LaRuGe (space group #129)
functional: AM05
density of states within about 0.4 eV of the Fermi level: 0.701 states/eV per atom